crystal, space group, system, method, remark, net spin moment [μ_B/atom]
Zr2VSSe5, P3m1, -, DFT (LDA), -, 0.1
Ti2TaV3C4, P-3m1, at 4 GPa, hybrid DFT (HSE06), -, 0.3
MnNiO7V2, C2, "-4.5% uniaxial strain along [001], other dimensions held", DFT (PBEsol), not the ground state, 0.6
MnAg3, P4/mmm, +3.6% shear strain between [110] and [001], AM05, -, 0.0
CoC4N2H4Br2, Cmmm, -, HISS, -, 0.1
CoNi2Zn, P4/mmm, -, DFT (LDA), -, 0.6
InO7Ru2Y, Imma, -, hybrid DFT (HSE06), not the ground state, 0.4
Al2Co3Ir2Pt, Pmmm, +1% biaxial strain in the (001) plane, DFT (PBEsol), -, 0.6
Ti5Cu6Al, Immm, +1.6% biaxial strain in the (010) plane, DFT (r2SCAN), -, 0.4
Fe5MnPd2, Pmmm, +2% biaxial strain in the (001) plane, DFT (PBEsol), -, 2.2
Ag4ScTi, P4/mmm, on the lattice of ScTiCu4, DFT (r2SCAN), -, 0.1
Ca2O8V3, C2/m, -0.75% biaxial strain in the (001) plane, HISS, -, 0.2
Co6Fe5In, Immm, +1.6% biaxial strain in the (001) plane, HISS, -, 2.1
Al4Co2Sc3, P-6, spins ferromagnetic, TPSS, -, 0.1
CrPt6Au, P4/mmm, spins alternating (100) planes, DFT (PBEsol), -, 0.0
MoTe8VW2, P3m1, -, rev-vdW-DF2, -, 0.1
Fe4IrTi, F-43m, spins up-up-down-down, DFT (LDA), -, 0.0
MoSn2S4Se2, C2/m, +2% biaxial strain in the (001) plane, rev-vdW-DF2, -, 0.1
F3V, C2/m, -, r2SCAN+D3(BJ)+SOC, -, 0.5
TiNb3S4Se4, P3m1, at 4.5 GPa, HSE06+D3(BJ), -, 0.2
CoNi2In, I-4m2, -, DFT (r2SCAN), -, 0.6
BaF6Os, R-3m, -, rMS-RPBEl, -, 0.3
Au2InTi3, P4/mmm, at 8 GPa, DFT (r2SCAN), doubtful, 0.4
AuMnS2, C2/c, on the lattice of AuCoS2, DFT (PBEsol), -, 0.5